DFT results

Calculations on LiI (space group Pm-3m) with PET-OMAD-S (machine-learned potential) yield an energy relative to the rocksalt structure of 275.0 meV/atom.

Calculations on NiAs-type MgSe (space group P63/mmc) with PBE yield an energy relative to the rocksalt structure of 6.75 meV/atom.

Calculations on lead sulphide (space group P6_3/mmc) with r2SCAN+SOC yield an energy relative to the rocksalt structure of 64.46 meV/atom.

Calculations on zinc monoxide with SCAN (remark: doubtful: it includes the strain energy of another functional's geometry) yield an energy relative to the rocksalt structure of -122.3 meV/atom.